GaBN2 [P-6m2], at 4 GPa by r²SCAN+D4 (remark: doubtful) → hole eff. mass (directional harmonic avg.) 0.514 m_0